Simulation summary

Task: estimate the transition-state theory on optB88-vdW//r2SCAN+rVV10 result for the reaction [C5H7O2]* + MoCl5 → Cl* + [C5H7O2]MoCl4* at a full inhibitor layer of acetylacetone (enol) (bound by Hacac + OH* → C5H7O2* + H2O; 3.1 per nm²) on amorphous Ta2O5 surface bearing 4.7 OH groups per nm² (1.27 nm² surface unit cell, gas-phase pressure of 10 Pa) (remark: not checked against measurements; a higher saddle may lie on the way; an unconfirmed saddle; in the adsorbed product the ligand only bridges to the surface; one patch of a glass that a learned potential made; the product can fall back, so it assumes a further step that takes 1 s; the slab has a lower form; with estimated vibrations).
Answer: log10 of the net rate per site in s⁻¹ at 250 °C, ignoring competing reactions -7.2, log10 of the net rate per site in s⁻¹ at 400 °C, ignoring competing reactions -8.5 and log10 of the net rate per site in s⁻¹ at 550 °C, ignoring competing reactions -9.3

Q: What does transition-state theory on r2SCAN+rVV10 give for the reaction [C6H6N]* + Mo(cht)(CO)3 → [C6H6N]Mo(cht)(CO)2* + CO (Mo(cht)(CO)3 = tricarbonyl(cycloheptatriene)molybdenum) at a full inhibitor layer of aniline (bound by aniline + OH* → C6H6N* + H2O; 4.5 per nm²), less one molecule per cell, on amorphous Al2O3 surface bearing 7.2 OH groups per nm² (1.11 nm² surface unit cell, gas-phase pressure of 10 Pa) (remark: not checked against measurements; a spectator ligand has slipped on or left its metal; from a constrained structure, not a true saddle; one patch of a glass that a learned potential made; the slab has a lower form; with estimated vibrations)?
A: The log10 of the net rate per site in s⁻¹ at 150 °C, ignoring competing reactions is -21.4, the log10 of the net rate per site in s⁻¹ at 250 °C, ignoring competing reactions is -17.7 and the log10 of the net rate per site in s⁻¹ at 350 °C, ignoring competing reactions is -15.2.